| Formula | Symmetry | System | Theory | Remark | Result |
|---|---|---|---|---|---|
| PtTiTe4 | P2/m | at 6 GPa | DFT (PBE) | - | electronic density of states near the Fermi level (within about 0.2 eV) 0.572 states/eV per atom; highest spin moment of any atom 0.000 μ_B |
| ThCr2Si2-type Pd2LaAs2 | - | (001)-plane biaxial strain: +4.5% | DFT (PBE) | - | electronic density of states near the Fermi level (within about 0.2 eV) 0.346 states/eV per atom |
| rock-salt InN | Fm-3m | -1.5% biaxial strain in the (001) plane | RPBE | - | electronic density of states near the Fermi level (within about 0.2 eV) 0.014 states/eV per atom; strain-induced change in total energy 4.909 meV per atom; average in-plane stress (σxx + σyy)/2 (tensile > 0) -3.979 GPa |
| Cd2PF | R-3m | at 5 GPa | DFT (PBEsol) | doubtful | electronic density of states near the Fermi level (within about 0.2 eV) 0.034 states/eV per atom |
| copper monoselenide | P6_3mc | - | revTPSS | - | electronic density of states near the Fermi level (within about 0.2 eV) 0.712 states/eV per atom; average electron speed at the Fermi level 4.988 10⁵ m/s; ΔE (vs. P63/mmc phase) 14.45 meV per atom |
| BiTh | Pm-3m | - | PBEsol+SOC | - | electronic density of states near the Fermi level (within about 0.2 eV) 1.136 states/eV per atom; average electron speed at the Fermi level 3.369 10⁵ m/s |
| MoTiCr2N4 | P2/m | on the lattice of HfTiCr2N4 | DFT (PBEsol) | - | electronic density of states near the Fermi level (within about 0.2 eV) 0.529 states/eV per atom; spin polarisation near the Fermi level 16.12 %; highest spin moment of any atom 2.327 μ_B |
| GaBNAs | Pmm2 | - | DFT (PBE) | - | electronic density of states near the Fermi level (within about 0.2 eV) 0.357 states/eV per atom; average electron speed at the Fermi level 5.744 10⁵ m/s |